r2SCAN+SOC predicts that holes in Ge4As2Te7 (space group R-3m, #166) (remark: The undoped crystal's own electrons and holes change the coefficient by 10 μV/K or more up to 10¹⁸ per cm³ at 300 K, up to 10¹⁹ at 600 K and up to 10²⁰ at 900 K, and the second set's often at heavier doping and lower temperature too. Those values hang on the gap, and on giving electrons and holes the same relaxation time. r2SCAN can close a real gap) has a maximum power factor per unit relaxation time (PF/τ) for Seebeck magnitudes ≥ 100 μV/K at 300 K of 22 ×10¹⁰ W/(m K² s).
HSE06+SOC gives electrons in BaCa2BiAs (space group P4mm, #99) a maximum power factor per unit relaxation time (PF/τ) for Seebeck magnitudes ≥ 100 μV/K at 300 K of 1.9 ×10¹⁰ W/(m K² s), a maximum power factor per unit relaxation time (PF/τ) for Seebeck magnitudes ≥ 100 μV/K at 600 K of 11 ×10¹⁰ W/(m K² s) and a maximum power factor per unit relaxation time (PF/τ) for Seebeck magnitudes ≥ 100 μV/K at 900 K of 35 ×10¹⁰ W/(m K² s).
HSE06+SOC predicts that electrons in scandium zirconate (space group P1, #1) has a (PF/τ)_max (600 K) of 6.8 ×10¹⁰ W/(m K² s) and a (PF/τ)_max (900 K) of 8.5 ×10¹⁰ W/(m K² s).
r2SCAN+SOC gives holes in Nb2PdS6 (space group C2/m, #12) (remark: The undoped crystal's own electrons and holes change the coefficient by 10 μV/K or more up to 10²⁰ per cm³ at 300 K, up to 10²⁰ at 600 K and up to 10²¹ at 900 K, and the second set's often at heavier doping and lower temperature too. Those values, of which some even have their sign reversed, hang on the overlap, and on giving electrons and holes the same relaxation time. r2SCAN can close a real gap. HSE06 gives these bands a gap of 0.01 eV) a (PF/τ)_max (900 K) of 0.30 ×10¹⁰ W/(m K² s).
HSE06+SOC predicts that holes in Ge2Sb2Se5 (space group P-3m1, #164) has a maximum power factor per unit relaxation time (PF/τ) for Seebeck magnitudes ≥ 100 μV/K at 300 K of 13 ×10¹⁰ W/(m K² s).
HSE06+SOC gives holes in 2H-tungsten disulphide (space group P6_3/mmc, #194) a (PF/τ)_max (300 K) of 5.3 ×10¹⁰ W/(m K² s) and a (PF/τ)_max (600 K) of 16 ×10¹⁰ W/(m K² s).
HSE06+SOC gives holes in trigonal barium disilicide a (PF/τ)_max (300 K) of 0.0016 ×10¹⁰ W/(m K² s).
r2SCAN+SOC gives electrons in SrYO(BO3) (space group Pnma, #62) a (PF/τ)_max (600 K) of 11 ×10¹⁰ W/(m K² s).
HSE06+SOC predicts that electrons in CaAuP (space group P6_3/mmc, #194) has a (PF/τ)_max (300 K) of 22 ×10¹⁰ W/(m K² s), a (PF/τ)_max (600 K) of 67 ×10¹⁰ W/(m K² s) and a (PF/τ)_max (900 K) of 110 ×10¹⁰ W/(m K² s).
r2SCAN+SOC gives electrons in As2Te2Se (space group R-3m, #166) (remark: The undoped crystal's own electrons and holes change the coefficient by 10 μV/K or more up to 10¹⁸ per cm³ at 600 K and up to 10¹⁹ at 900 K, and the second set's often at heavier doping and lower temperature too. Those values hang on the gap, and on giving electrons and holes the same relaxation time. r2SCAN usually makes a gap too narrow. HSE06 gives these bands a gap of 0.61 eV) a maximum power factor per unit relaxation time (PF/τ) for Seebeck magnitudes ≥ 100 μV/K at 300 K of 8.4 ×10¹⁰ W/(m K² s).
r2SCAN+SOC gives holes in Cs2LiNbS4 (space group P-1) a (PF/τ)_max (900 K) of 28 ×10¹⁰ W/(m K² s).
r2SCAN+SOC gives holes in K2SnCl6 (space group P21/c) a (PF/τ)_max (600 K) of 21 ×10¹⁰ W/(m K² s) and a (PF/τ)_max (900 K) of 22 ×10¹⁰ W/(m K² s).
r2SCAN+SOC gives holes in high-temperature hexagonal barium monoaluminate a (PF/τ)_max (300 K) of 24 ×10¹⁰ W/(m K² s), a (PF/τ)_max (600 K) of 30 ×10¹⁰ W/(m K² s) and a (PF/τ)_max (900 K) of 30 ×10¹⁰ W/(m K² s).
r2SCAN+SOC predicts that holes in Hg4ZnTe5 (space group R3m, #160) (remark: The undoped crystal's own electrons and holes change the coefficient by 10 μV/K or more up to 10¹⁹ per cm³ at 300 K, up to 10¹⁹ at 600 K and up to 10²⁰ at 900 K, and the second set's often at heavier doping and lower temperature too. Those values, of which some even have their sign reversed, hang on the overlap, and on giving electrons and holes the same relaxation time. r2SCAN can close a real gap) has a maximum power factor per unit relaxation time (PF/τ) for Seebeck magnitudes ≥ 100 μV/K at 300 K of 2.2 ×10¹⁰ W/(m K² s), a maximum power factor per unit relaxation time (PF/τ) for Seebeck magnitudes ≥ 100 μV/K at 600 K of 8.4 ×10¹⁰ W/(m K² s) and a maximum power factor per unit relaxation time (PF/τ) for Seebeck magnitudes ≥ 100 μV/K at 900 K of 18 ×10¹⁰ W/(m K² s).
r2SCAN+SOC gives electrons in Y2Zr8O19 (space group P-4m2, #115) a (PF/τ)_max (300 K) of 2.2 ×10¹⁰ W/(m K² s), a (PF/τ)_max (600 K) of 4.6 ×10¹⁰ W/(m K² s) and a (PF/τ)_max (900 K) of 7.9 ×10¹⁰ W/(m K² s).
HSE06+SOC predicts that electrons in Ba3SbBO3 (space group P63/mmc) has a (PF/τ)_max (600 K) of 46 ×10¹⁰ W/(m K² s) and a (PF/τ)_max (900 K) of 56 ×10¹⁰ W/(m K² s).
HSE06+SOC predicts that electrons in Sb2AsS2 (space group C2/m) has a maximum power factor per unit relaxation time (PF/τ) for Seebeck magnitudes ≥ 100 μV/K at 900 K of 59 ×10¹⁰ W/(m K² s).
HSE06+SOC predicts that holes in calcium metaborate (space group Pbcn, #60) has a (PF/τ)_max (300 K) of 11 ×10¹⁰ W/(m K² s), a (PF/τ)_max (600 K) of 22 ×10¹⁰ W/(m K² s) and a (PF/τ)_max (900 K) of 26 ×10¹⁰ W/(m K² s).
r2SCAN+SOC gives holes in C4H8Li2O8 (space group P-1) a (PF/τ)_max (900 K) of 18 ×10¹⁰ W/(m K² s).
HSE06+SOC gives holes in tantalum triselenide (space group P2_1/m, #11) a (PF/τ)_max (900 K) of 13 ×10¹⁰ W/(m K² s).
r2SCAN+SOC gives electrons in SrGeOSe2 (space group P2_12_12_1, #19) a (PF/τ)_max (300 K) of 5.9 ×10¹⁰ W/(m K² s), a (PF/τ)_max (600 K) of 12 ×10¹⁰ W/(m K² s) and a (PF/τ)_max (900 K) of 18 ×10¹⁰ W/(m K² s).
HSE06+SOC predicts that electrons in SrCd2P2 (space group P-3m1) has a maximum power factor per unit relaxation time (PF/τ) for Seebeck magnitudes ≥ 100 μV/K at 300 K of 1.6 ×10¹⁰ W/(m K² s) and a maximum power factor per unit relaxation time (PF/τ) for Seebeck magnitudes ≥ 100 μV/K at 600 K of 32 ×10¹⁰ W/(m K² s).
r2SCAN+SOC gives holes in AgAuTeSe3 (space group P2_1/m, #11) (remark: The undoped crystal's own electrons and holes change the coefficient by 10 μV/K or more up to 10¹⁹ per cm³ at 300 K, up to 10²⁰ at 600 K and up to 10²⁰ at 900 K, and the second set's often at heavier doping and lower temperature too. Those values hang on the overlap, and on giving electrons and holes the same relaxation time. r2SCAN can close a real gap. HSE06 gives these bands a gap of 0.28 eV) a (PF/τ)_max (600 K) of 16 ×10¹⁰ W/(m K² s) and a (PF/τ)_max (900 K) of 30 ×10¹⁰ W/(m K² s).
r2SCAN+SOC gives electrons in WNiP2 (space group P6_3/mmc, #194) (remark: The undoped crystal's own electrons and holes change the coefficient by 10 μV/K or more up to 10²¹ per cm³ at 300 K, up to 10²¹ at 600 K and up to 10²¹ at 900 K, and the second set's often at heavier doping and lower temperature too. Those values hang on the overlap, and on giving electrons and holes the same relaxation time. r2SCAN can close a real gap. HSE06 gives these bands no gap) a (PF/τ)_max (600 K) of 0.78 ×10¹⁰ W/(m K² s).